First-principles data

reaction Ni(tmeda)Cl2* → Ni(tmeda)Cl* + Cl* on Al/Ni-terminated NiAl(110) precovered with 6.1 Cl per nm², 1.64 nm² cell, tmeda: tetramethylethylenediamine
functional: RPBE//rev-vdW-DF2
remark: the barrier may be too high, as the path starts above the reactants' lowest state; the layer rearranges into a higher form than its reference, and a lower one may exist; the search may have missed a lower arrangement of the layer; no saddle was found on the path; may be bound too weakly, as this method favours another spin
E$_{a}$ along the proposed path (from the adsorbed reactant): 1.29 eV
highest energy along the proposed pathway minus the clean-surface value, both relative to the gas phase: 1.05 eV